[r²SCAN] La4ScGa5 (P4/mmm): E_form = -0.62 eV atom⁻¹
[r²SCAN] Mg3In2Sn (#123): E_form = -0.12 eV atom⁻¹
[r2SCAN+U] CuZnP4O12 (C2/c): E_form = -2.19 eV atom⁻¹
[r²SCAN] CsPd2Hg (#166): E_form = -0.21 eV atom⁻¹
[r²SCAN] YCu2Al2 (I4/mmm): E_form = -0.46 eV atom⁻¹
[r²SCAN] CaLaNiPd (#38): E_form = -0.47 eV atom⁻¹
[r2SCAN+U] SrUVO6 (#149): E_form = -3.04 eV atom⁻¹
[r2SCAN+rVV10] Fr2PbBi2 (#12): E_form = -0.39 eV atom⁻¹
[r²SCAN] Zr3Ni2Ge4 (#12): E_form = -0.70 eV atom⁻¹
[r²SCAN] Fr4CaMg3F12 (R-3m): E_form = -3.53 eV atom⁻¹
[r²SCAN] La4CoIn3 (P4/mmm): E_form = -0.46 eV atom⁻¹
[r²SCAN] Cu2ZnSbS4 (#121): E_form = -0.40 eV atom⁻¹
[r²SCAN] SrCuTeO6 (#149): E_form = -1.42 eV atom⁻¹
[r²SCAN] Sr2Cu3InGe4 (#115): E_form = -0.37 eV atom⁻¹
[r²SCAN] SrLa3Ru (Pm-3m): E_form = -0.15 eV atom⁻¹
[r²SCAN] HfZrTiPd4As4 (#6): E_form = -0.84 eV atom⁻¹
[r²SCAN] SrLa4Co2 (#2): E_form = 0.05 eV atom⁻¹
[r²SCAN] VRh2Al3 (P4/mmm): E_form = -0.84 eV atom⁻¹
[r²SCAN] La2MgAg3Sn4 (P-4m2): E_form = -0.49 eV atom⁻¹
[r2SCAN+U+rVV10] Pb5Mn3Cl16 (#8): E_form = -1.40 eV atom⁻¹
[r2SCAN+rVV10] Tl2MnTe2 (Ibam): E_form = -0.42 eV atom⁻¹
[r²SCAN] Nb5Rh6Au (#71): E_form = -0.42 eV atom⁻¹
[r²SCAN] GdMgB5O10 (#14): E_form = -2.89 eV atom⁻¹
[r²SCAN] NbGe2 (P6222): E_form = -0.33 eV atom⁻¹; vs measured: formation enthalpy = -87.1 kJ/mol, or -0.301 eV/atom (hexagonal, 298 K, derived from disproportionation temperature and thermodynamic data)
[r2SCAN+rVV10] CsTaOCl4 (C2): E_form = -2.20 eV atom⁻¹
[r²SCAN] BaRhPdAs2 (I-4m2): E_form = -0.83 eV atom⁻¹
[r²SCAN] Y6GaP2Se3 (#12): E_form = -1.82 eV atom⁻¹
[r²SCAN] Lu2NS (#194): E_form = -2.05 eV atom⁻¹
[r2SCAN+rVV10] AuVTe4 (#10): E_form = -0.28 eV atom⁻¹
[r2SCAN+rVV10] Cu2InTe2S (#9): E_form = -0.31 eV atom⁻¹
[r2SCAN+rVV10] C12H10Cl2HgN2 (#2): E_form = -0.08 eV atom⁻¹
[r²SCAN] RhIr2Te6 (#12): E_form = -0.39 eV atom⁻¹